First-principles data

[r2SCAN] orthorhombic Er3GaS6 [Cmc2_1] (remark: signs depend on the cell's orientation): piezoelectric charge constant (d15) = 2.4 pC/N, piezoelectric charge constant (d24) = -0.4 pC/N, piezoelectric charge constant (d31) = -0.6 pC/N, piezoelectric charge constant (d32) = -1.9 pC/N, piezoelectric charge constant (d33) = 1.6 pC/N